According to r2SCAN+rVV10, Sn_6 on Ru(0001) with 1 ML of H in fcc hollows (best structure from the search, no reaction with the substrate) (remark: this method missed its lab check; a larger cell may hold a lower, longer shape; rests on an intact structure that is metastable against reacting with the surface) has an E$_{b}$/n relative to isolated gas-phase atoms (positive = bound) of 3.45 eV, a dissociation energy into adsorbed 4-atom and 2-atom clusters of -1.19 eV and a dissociation energy into adsorbed 3-atom and 3-atom clusters of -1.08 eV.
According to PBEsol, cluster of 2 Nb atoms on Rh(111) (best structure from the search, no reaction with the substrate) (remark: the same calculation in r2SCAN+rVV10 missed its lab check; the program warned about an electronic state) has an E$_{b}$/n relative to isolated gas-phase atoms (positive = bound) of 7.47 eV.
According to PBEsol, a 3-atom Mn nanocluster on the (101) face of α-cristobalite SiO$_{2}$ carrying 2.4 Me3SiO groups/nm² and 2.4 OH groups/nm² (best structure from the search, no reaction with the substrate) (remark: the same calculation in r2SCAN+rVV10 missed its lab check; may include a change of the surface itself; an atom lies within the surface; rests on an intact structure that is metastable against reacting with the surface; its magnetic state differs between methods) has an E$_{b}$/n relative to isolated gas-phase atoms (positive = bound) of 1.22 eV.
According to r2SCAN+rVV10, a 3-atom Bi cluster on θ-TaN(0001), with a full layer of NH in the places of the next N (lowest form found, unreacted with the surface) (remark: this method missed its lab check; the program warned about an electronic state; the slab's magnetism may be an artefact; an idealized termination) has an E$_{b}$/n relative to isolated gas-phase atoms (positive = bound) of 1.75 eV.
According to rev-vdW-DF2, Sb_2 on bare Ge(100)-p(2×2) with tilted (buckled) dimers (best structure from the search, no reaction with the substrate) (remark: the same calculation in r2SCAN+rVV10 missed its lab check; a cluster changed between flat and heaped in this method) has an E$_{b}$/n relative to isolated gas-phase atoms (positive = bound) of 3.17 eV.
According to PBEsol, a 2-atom Sb cluster on TiN(111) terminated by a complete F layer at the positions of the next N layer (best structure from the search, no reaction with the substrate) (remark: the same calculation in r2SCAN+rVV10 missed its lab check; an idealized termination) has an E$_{b}$/n relative to isolated gas-phase atoms (positive = bound) of 1.77 eV.
According to PBEsol, Nb6 cluster adsorbed on clean alpha-Al$_{2}$O$_{3}$(0001) (best structure from the search, no reaction with the substrate) (remark: the same calculation in r2SCAN+rVV10 missed its lab check; the program warned about an electronic state) has an E$_{b}$/n relative to isolated gas-phase atoms (positive = bound) of 5.73 eV.
At the r2SCAN+rVV10 in VASP level, Mg_4 cluster supported on a MoTe$_{2}$ monolayer (best structure from the search, no reaction with the substrate) (remark: this method missed its lab check) shows an E$_{b}$/n relative to isolated gas-phase atoms (positive = bound) of 0.75 eV.
According to PBEsol, cluster of 2 Nb atoms on Ir(111) (best structure from the search, no reaction with the substrate) (remark: the same calculation in r2SCAN+rVV10 missed its lab check; the program warned about an electronic state) has an E$_{b}$/n relative to isolated gas-phase atoms (positive = bound) of 7.54 eV.
According to HSE06+D3(BJ)//r2SCAN+rVV10, a 6-atom Pd cluster on β-Si3N4(10-10) with 4.5 NH2 and 4.5 NH per nm² (lowest form found, unreacted with the surface) (remark: the same calculation in r2SCAN+rVV10 missed its lab check; an atom lies within the surface) has an E$_{b}$/n relative to isolated gas-phase atoms (positive = bound) of 2.29 eV and a dissociation energy into adsorbed 4-atom and 2-atom clusters of 1.61 eV.
At the r2SCAN+rVV10 level, Co4 cluster adsorbed on clean alpha-MoO$_{3}$(010) (best structure from the search, no reaction with the substrate) (remark: this method missed its lab check; may include a change of the surface itself; an atom lies within the surface; the flat form isn't level) shows an E$_{b}$/n relative to isolated gas-phase atoms (positive = bound) of 3.93 eV and a dissociation energy into adsorbed 2-atom and 2-atom clusters of -0.18 eV.
At the PBEsol level, Sn_2 on clean ZrN(100) (best structure from the search, no reaction with the substrate) (remark: the same calculation in r2SCAN+rVV10 missed its lab check; the program warned about an electronic state) shows an E$_{b}$/n relative to isolated gas-phase atoms (positive = bound) of 3.72 eV.